DFT results

Compound; Symmetry; Functional; Result
K3SbBr2F6; No. 12; HSE06; "calculated E_g^dir 3.73 eV; calculated band gap with SOC 3.66 eV; calculated smallest direct gap including spin–orbit coupling (SOC) 3.66 eV"
K3Ce2PuSe6; No. 12; r²SCAN+rVV10; "E_hull 0.0 meV per atom; cohesive energy per atom 4.58 eV/atom; density ρ 5.02 g/cc; ΔE_f with SOC -1.955 eV/atom"
C16H12N4S2; No. 2; r²SCAN+rVV10 shifted to the HSE06 gap; "n(0) 2.02; electronic contribution to the dielectric constant 4.06; refractive index at 589 nm 2.17; zero-frequency electronic birefringence Δn(0) 0.578; birefringence (λ = 589 nm) 0.747; photon energy at which the direct absorption coefficient reaches 1 μm⁻¹ 2.84 eV"
Th7Os3; No. 186; r²SCAN; "average net Bader charge per Th atom 0.94 e; average net Bader charge per Os atom -2.19 e"